Simulation summary

LAK ΔSCF on r2SCAN geometries run on orthorhombic Hf0.5Zr0.5O2 capacitor with TiN(111) electrodes and an excess of 5.6 oxygen atoms per nm², Hf atom (bonded to 5 O at 2.03 to 2.17 Å and 1 F at 2.15 Å; bonded to the added F; 3.0 Å into the orthorhombic Hf0.5Zr0.5O2 from the electrode's outer plane that the polarization points towards) at interstitial F (2.4 Å into the orthorhombic Hf0.5Zr0.5O2 from the electrode's outer plane that the polarization points towards) in a stack (remark: atoms' shifts narrowly missed their lab check; one small model of the interface; the oxide has a head-to-head domain wall; a final state screened by an electron from the metal, up to 1 eV under the poorly screened one; the oxide's binding energies are probably too high) finished: Hf 4f binding energy relative to gas-phase HfF4 (solid referenced to the Fermi level, gas to the vacuum level) = -8.26 eV
LAK ΔSCF on r2SCAN geometries run on TiN(001)/monoclinic HfO2(010)/TiN(001) capacitor, Hf atom (bonded to 6 O at 2.00 to 2.36 Å and 1 N at 2.64 Å; 2.5 Å from the defect's centre; 2.8 Å into the monoclinic HfO2(010) from the electrode's outer plane) at an O vacancy (4.4 Å into the monoclinic HfO2(010) from the electrode's outer plane) in a stack (remark: atoms' shifts narrowly missed their lab check; one small model of the interface; the stack has a lower, rebuilt form; a final state screened by an electron from the metal, up to 1 eV under the poorly screened one; the oxide's binding energies are probably too high) finished: Hf 4f binding energy relative to gas-phase HfF4 (solid referenced to the Fermi level, gas to the vacuum level) = -8.33 eV
PBEsol ΔSCF on HSE06 geometries run on HfO2/nitrided SiO2/Si(001), mean line of the regular Hf atoms inside the amorphous HfO2 in a stack (remark: one small model of the interface) finished: difference of the Hf 4f binding energy from that of gaseous HfF4 (the solid's counted from the valence band maximum of Si, and the gas's from the vacuum level) = -8.14 eV
PBEsol ΔSCF on r2SCAN geometries run on W(110)/amorphous HfO2/W(110) with an excess of 6.2 O atoms nm⁻², Hf atom (bonded to 7 O at 2.04 to 2.50 Å; bonded to the added O; 3.2 Å into the amorphous HfO2 from the electrode's outer plane) at interstitial O (1.4 Å outside the electrode's outer plane) in a stack (remark: atoms' shifts narrowly missed their lab check; one small model of the interface; the stack has a lower, rebuilt form; a final state screened by an electron from the metal, up to 1 eV under the poorly screened one; the oxide's binding energies are probably too high) finished: Hf 4f binding energy relative to gas-phase HfF4 (solid referenced to the Fermi level, gas to the vacuum level) = -7.98 eV
PBEsol ΔSCF on r2SCAN geometries run on m-HfO2(010) sandwiched by Pt(111) electrodes, Hf atom (bonded to 7 O at 2.08 to 2.22 Å; 1.9 Å from the defect's centre; 5.1 Å into the monoclinic HfO2(010) from the electrode's outer plane) at an O vacancy (4.1 Å into the monoclinic HfO2(010) from the electrode's outer plane) in a stack (remark: atoms' shifts narrowly missed their lab check; one small model of the interface; atoms move off their sites; the defect has rebonded away from its first site; the oxide's binding energies are probably too high) finished: Hf 4f binding energy relative to gas-phase HfF4 (solid referenced to the Fermi level, gas to the vacuum level) = -8.53 eV